Computed values

TaN (space group P-62m), cleavage on the (10-10) plane, ε-phase structure, cut between atomic planes 1.50 Å apart, with Ta and N outermost on one side and Ta on the other
functional: r2SCAN meta-GGA
density of broken bonds: 19.8 per nm²
longitudinal elastic stiffness along the plane's normal: 564 GPa

cobalt disilicide (CoSi2) (space group Fm-3m), mode I cleavage on (210), CaF2-type, cut across a 0.59 Å interplanar gap to give one Co- and one Si-terminated surface
functional: r2SCAN meta-GGA
density of broken bonds: 44.4 per nm²
longitudinal elastic stiffness along the plane's normal: 301 GPa